SmPdHg (space group No. 189)
functional: r2SCAN
Sm 5d PDOS at EF (states/eV/Sm atom): 1.17
Pd 4d PDOS at EF (states/eV/Pd atom): 0.15
Hg 5d PDOS at EF (states/eV/Hg atom): 0.021

SrYNi2Si4 (space group Amm2)
functional: r2SCAN
Sr 4d PDOS at EF (states/eV/Sr atom): 0.30
Y 4d PDOS at EF (states/eV/Y atom): 0.49
Ni 3d PDOS at EF (states/eV/Ni atom): 0.36
Si 3p PDOS at EF (states/eV/Si atom): 0.24